Simulation summary

Calculations on ordered PbGeTe0.5Se1.5 (Cm) with GGA-PBE (remark: doubtful) yield an energy of mixing from Ge4TeSe3 and Pb4TeSe3 in the R3m structure of 2.250 meV/atom.